Compound, Space group, Method, Result, experimental value
Hf3W5Si2H10, P4mm, r²SCAN, density 13.21 g/cm3; ΔE vs. competing phases 94 meV per atom; cohesive energy 4.77 eV/atom; DOS at EF 0.23 per eV per atom, -
Ag2TeS3, P-1, r2SCAN+rVV10, density 5.66 g/cm3; ΔE vs. competing phases 14 meV per atom; cohesive energy 3.08 eV/atom, -
IrTeO6, R-3, r²SCAN, density 7.65 g/cm3; cohesive energy 4.00 eV/atom; DOS at EF 0.076 per eV per atom, -
PON (phosphorus oxynitride), P32, r²SCAN, density 3.02 g/cm3; cohesive energy 4.93 eV/atom, -
BaGdSb, I4/mmm, r²SCAN, density 6.27 g/cm3; ΔE vs. competing phases 18 meV per atom; cohesive energy 3.92 eV/atom; DOS at EF 0.72 per eV per atom, -
TlPbBi2, P-6m2, r²SCAN, density 9.48 g/cm3; ΔE vs. competing phases 147 meV per atom; cohesive energy 2.26 eV/atom; DOS at EF 0.50 per eV per atom, -
LaBeAl, P-6m2, r²SCAN, density 4.25 g/cm3; ΔE vs. competing phases 187 meV per atom; cohesive energy 3.94 eV/atom; DOS at EF 0.68 per eV per atom, -
beta-KFeSiO4, -, r2SCAN+U, density 2.89 g/cm3; ΔE vs. competing phases -14 meV per atom, -
TaOF3 (tantalum oxytrifluoride), Immm, r2SCAN+rVV10, density 6.72 g/cm3; ΔE vs. competing phases 105 meV per atom; cohesive energy 6.11 eV/atom, -
TmPdGe, Imm2, GGA-PBE, density 10.05 g/cm3; ΔE vs. competing phases 19 meV per atom; DOS at EF 0.57 per eV per atom, -
K3TaTe4, P-421c, GGA-PBE, density 4.10 g/cm3; ΔE vs. competing phases -50 meV per atom; cohesive energy 3.34 eV/atom, -
PO2, Cm, r²SCAN, density 2.72 g/cm3; ΔE vs. competing phases 37 meV per atom; cohesive energy 4.96 eV/atom, P2O4 (phase not stated): density = 2.54 g/cm³ (molecular formula P4O8)